Compound  Space group  Theory  E_f [eV per atom]
tetragonal Ba₂ZrPbO₆  P4/mmm  SevenNet-l3i5+D3(BJ) (machine-learned potential)  -2.56